Calculated properties

At the DFT (PBEsol) level, the band of the Hf-Cl stretch of Cl bonded to Hf (one mode per cell) at the reacting site before the step O-HfCl2(OH)* + H2O → O-HfCl(OH)2* + HCl (earlier: HfCl4 binds at O-H and loses Cl as HCl, then H2O replaces the grafted group's Cl with OH, releasing HCl) on α-cristobalite SiO2(101) slab bearing 4.9 single silanols (≡Si-OH) per square nanometer of surface (1.6 nm² surface cell) (remark: such values missed their lab check in r2SCAN+rVV10; less sure, as it couples to atoms that were held) shows a harmonic frequency of 369 cm⁻¹.